{"formula": "ordered WS1.5Te0.5", "sg": "P2/m", "case": "point defect Te_W^× (next to 5 S and 1 Te), simulation box of 24 atoms", "xc": "DD-r2SCANH", "remark": "doubtful", "theoretical gap between the highest occupied and lowest unoccupied levels [eV]": 0.000, "net magnetic moment of the simulation cell (spin only) [μ_B]": 0.500, "max. atomic spin moment ms [μ_B]": 0.118}
{"formula": "W4MoS6Te4", "sg": "Cm", "case": "2D sheet, 2-layer slab", "xc": "r2SCAN+D3(BJ)", "remark": "doubtful", "ionization energy [eV]": 4.38}
{"formula": "AuAgIn4(101) slab", "sg": "P4/mmm", "case": "3.8 Å thick film", "xc": "r2SCAN+SOC", "remark": "doubtful", "work function φ [eV]": 4.01}
{"formula": "CaSn2S5", "sg": "Pmmn", "xc": "r2SCAN+D3(BJ)", "mean atomic volume [Å^3/atom]": 26.8}
{"formula": "PbHg4Se5", "sg": "Imm2", "xc": "PET-MAD-S 1.6 (machine-learned potential)", "lowest zone-center optical phonon frequency (negative if imaginary) [1/cm]": 13.98}
{"formula": "Ti3Cu4Al2", "sg": "P-3m1", "xc": "DFT-r2SCAN", "mean atomic volume [Å^3/atom]": 13.9}
{"formula": "URuB4", "sg": "Cmmm", "xc": "LDA+SOC", "theoretical energy band gap [eV]": 0.00}
{"formula": "Tc2P3(100) slab", "sg": "C2/m", "case": "5.1 Å thick film", "xc": "vdW-DF2", "work function φ [eV]": 5.17}